DFT results

| Formula | Space group | Case | Theory | Density of states within about 0.4 eV of the Fermi energy [states/eV per atom] |
|---|---|---|---|---|
| Zr3Nb4N7 | Cm, monoclinic | - | r2SCAN+D3(BJ)-ATM | 0.281 |
| Ta2VRu5 | Pbam | neutral V vacancy, 32-atom cell | BEEF-vdW | 0.693 |